DFT results

We ran r2SCAN+rVV10 on rhombohedral Sr2NBr(10-14) grown on cubic SrTiO3(110) and found that its ideal work of separation (W_sep) is 0.680 J/m^2, its minimum distance across the interface d_min is 2.47 angstrom and its interface dipole Δ is -0.778 eV.
We ran r2SCAN+rVV10 on P63/mmc Hf3Al3C5(0001) on R-3m TlBiTe2(0001) (remark: this method failed a lab check: work of separation) and found that its ideal work of separation (W_sep) is 1.14 J/m^2.
We ran r2SCAN+rVV10 on hexagonal MoSe2(0001) grown on hexagonal WSe2(0001) and found that its ideal work of separation (W_sep) is 0.384 J/m^2, its minimum distance across the interface d_min is 3.70 angstrom and its interface dipole Δ is 0.0948 eV.
When P212121 BaSiO3(001) on Cmc21 Al4CO4(010) is calculated with r2SCAN+rVV10, the ideal work of separation (W_sep) is 0.813 J/m^2, the minimum distance across the interface d_min is 1.89 angstrom and the interface dipole Δ is -2.69 eV.